Computed values

HISS predicts that a near-interface V_O–N defect in the m-HfO₂(001)/a-SiO₂ stack (1.5 Å inside the m-HfO₂ layer, measured from interface 1) (remark: one site in one model; not checked against measurements) has a binding energy of N relative to a free N atom (positive if bound), charge state 0 before and after binding of 6.55 eV, a binding energy of N relative to a free N atom (positive if bound), charge state -1 before and after binding of 9.71 eV and a binding energy (positive if bound) relative to a free N atom (Fermi level at the CBM of monoclinic HfO2) of 9.71 eV.
DFT-HSE06 gives defect complex of an oxygen vacancy and an added nitrogen atom near the a-SiO₂/a-InGaZnO₄ heterointerface (2.2 Å deep in a-InGaZnO₄, measured from interface 2) (remark: one site in one model; includes a wider rearrangement of the stack; an unsure charge correction; not checked against measurements) a binding energy of N relative to a free N atom (positive if bound), charge state +1 before and after binding of 3.67 eV.